Computed values

Formula	Symmetry	System	Functional	Remark	Result
LiBaP	P6_3/mmc	point defect V(Li) (q = 0), 24-atom supercell, referenced to the pure elements	optPBE-vdW	-	defect formation enthalpy ΔHf 1.6 eV
Pt2Cu5	C2/c	(001) surface, 17.0 Å film	PET-OMat-S (machine-learned potential)	-	γ_surf 1.9 J/m2
CaBi2S4	-	point defect V(Bi) (q = 0) in a sheet, 28-atom supercell, referenced to the pure elements	r2SCAN	doubtful: a reported test of magnetic order or of stability may not show what is said of it	defect formation enthalpy ΔHf 2.8 eV
PdAuAl4	P4/mmm	-	PBEsol	without LO-TO splitting	ω_max(Γ) 304 cm⁻¹
HfPtNiZn	I-4m2	(100) face, 9.9 Å thick film	HSEsol	doubtful: it includes the strain energy of another functional's geometry	γ_surf 2.2 J/m2
ordered TiAuAl0.25In0.75	Imm2	-	r2SCAN	-	average bond length from In to its 11 closest atoms 2.935 Å
β-distrontium silicate	-	point defect Cd(Si), 1 of 4 replaced	PBEsol	doubtful: two programs disagree under PBEsol	net spin magnetic moment per cell 2 μB; maximum site-projected spin moment 0.538 μB
Ni5Ga2Sb	I4/mmm	(100) face, 7.5 Å thick film	r2SCAN+rVV10	-	work function Φ 4.7 eV
K8CaSe9	Cm	two solute atoms far from each other	PET-MAD-S 1.6 (machine-learned potential)	-	pairwise interaction energy ΔE_int (positive = repulsive) -0.073 eV
Cd3ZnSe3Te	Cm	(010) surface, 4.3 Å film	HISS	-	computed band-gap energy 3.4 eV
ordered Sn0.2Ge0.8S0.2Se0.8	R3m	point defect Al(Sn), 1 of 4 replaced	PBEsol	-	energy of substitution 0.3 eV
La2Pt3Sn	P6_3/mmc	point defect In(Sn), 1 of 6 replaced	r2SCAN	-	energy of substitution 0.5 eV
Y2SnC	P6_3/mmc	(11-20) face, 9.0 Å thick film	HSE06	doubtful: it includes the strain energy of another functional's geometry	γ_surf 1.3 J/m2
Y2Pd6B	R-3m	(0001) face, 18.5 Å thick film	HSE06	-	D(E) averaged from about 0.2 eV below to about 0.2 eV above EF 0.368 states/eV per atom
YRu4P2	P4_2/mnm	(001) face, 3.7 Å thick film	r2SCAN	-	D(E) averaged from about 0.2 eV below to about 0.2 eV above EF 1.003 states/eV per atom
Ti8CN4	R-3m	neutral Ar interstitial, 26-atom cell	r2SCAN	-	maximum displacement of a host atom from its unrelaxed position 2.876 Å